r2SCAN+rVV10 gives the band of the antisymmetric C-H stretch of CH3 bonded to N (the higher in wavenumber of 2 such; 6 modes per cell) at the reacting site after the step La-O-H* + Hf(NMe2)4 → La-O-Hf(NMe2)3* + HNMe2 (earlier: LaCp3 binds at O-H and loses Cp as CpH, then H2O replaces the grafted group's Cp with OH, releasing CpH (twice)) on hydroxylated α-cristobalite SiO2(101) (single silanols, 4.9 OH/nm²) (1.6 nm² per periodic cell) (remark: not checked against measurements; other bonds also changed, which the equation doesn't show; the product may have lower forms) an infrared intensity per cell for polarization perpendicular to the surface of 19 km/mol.